Task: estimate the vdW-DF3-opt1 result for a neutral Ba vacancy (11-fold site) in Ba6RhSb2 (P31m) (27-atom cell, from the pure elements) (remark: doubtful: it includes the strain energy of another functional's geometry).
Answer: defect formation energy 0.64 eV